{"formula": "rutile TiO2", "sg": "P42/mnm", "case": "Co on Ti's site, net spin 1 μB at charge 0 and 2 μB at charge -1, in a metastable form at charge -1", "xc": "HSE06", "remark": "the same atoms are lower as another defect; a lower electronic state was found; depends on the cell's size; from an extrapolated curve; such barriers missed their lab check, and real ones can be far lower", "classical activation energy for electron capture at charge 0, from the CC diagram [eV]": 0.68}
{"formula": "AlI3* dissociation into AlI2* and I* on Al-terminated Al3Ti(110) with 8.6 preadsorbed Br atoms per nm²", "case": "lateral cell area: 1.4 nm²", "xc": "harmonic transition-state theory on optB88-vdW//rev-vdW-DF2", "remark": "the same calculation in rev-vdW-DF2 missed its lab check on clean surfaces' barriers; the surface itself rearranges; the layer rearranges into a lower form than its reference; an adsorbed state may be short-lived; it may split as it lands; the layer has a lower arrangement that the search missed; counts from the reactant's rearranged layer; the top may be too high, as its layer is in a higher form than the reactant's; may include a further rebuilding of the surface; may be too fast, as any rise to the separated fragments isn't counted", "200 °C forward rate constant, log10(k/s⁻¹)": -5.4, "300 °C forward rate constant, log10(k/s⁻¹)": -2.4, "400 °C forward rate constant, log10(k/s⁻¹)": -0.2}
{"formula": "first transition state in the aqueous cleavage of the Si-H bond of Si-H at a corner of a ten-atom cage cut from silicon and capped with H, as on a (111) face (a cluster model of silicon) by OH⁻ with N(CH3)4⁺", "case": "3 further explicit waters, etchant at 1 mol/L, its parts already together, associative path; at this point: Si-O forms", "xc": "ωB97M-V/SMD//B3LYP-D4", "Wiberg bond order between the central Si and the leaving H": 0.94, "IAO charge on the central Si atom [e]": 0.17, "partial charge on the leaving hydrogen from intrinsic atomic orbital analysis [e]": -0.10, "Wiberg bond index (WBI) for the incipient Si–O bond": 0.11}
{"formula": "one Zr atom on free-standing monolayer 1T-PtS2 with two S vacancies, one in each face and as close as they can be", "xc": "RPBE on r2SCAN+rVV10 geometries", "remark": "the same calculation in r2SCAN+rVV10 missed its lab check; may not be converged; the empty opening is metastable", "transition-state energy relative to the isolated atom, for passage through the sheet [eV]": -6.25, "energy of the penetration transition state referenced to the adatom on the pristine sheet [eV]": -1.43}
{"formula": "wurtzite AlN in which Ti replaces 2.08% of the cations and C replaces 2.08% of the anions", "case": "unstressed, one Al47TiCN47 SQS, +P to −P along the lowest unconstrained path located, 48 f.u. switched", "xc": "r2SCAN", "remark": "not checked against measurements", "activation barrier for ferroelectric switching [meV per formula unit]": 88.7}
{"formula": "single Zr atom adsorbed on Pt(100)", "xc": "r2SCAN+rVV10", "adatom–surface-atom exchange energy [eV]": -0.473}
{"formula": "complex of WH4(O) with AlH2Cl formed when WH3(O)Cl and AlH3 exchange ligands in the gas phase", "case": "spin singlet", "xc": "ωB97X-D3(BJ)", "Mayer bond order of the extra oxygen–aluminum bond connecting the two reactant fragments": 0.74, "net charge of the first reactant fragment from Hirshfeld population analysis [e]": -0.20}
{"formula": "second transition state in the aqueous cleavage of the Sc-O bond of Sc(OH)2(H2O)-OSi(OH)3 (a cluster model of a silicate of Sc) by HF2⁻", "case": "3 further explicit waters, etchant at 1 mol/L, a path on which the metal first binds the new group; at this point: Sc-F forms", "xc": "B3LYP-D4/C-PCM", "interatomic distance r(Sc-O) for the bond to the departing group [Å]": 2.008, "imaginary-mode frequency ν_i (magnitude) [cm⁻¹]": 64, "d(Sc–F) of the forming bond [Å]": 3.230, "attack angle relative to the bond to the leaving group [degrees]": 75}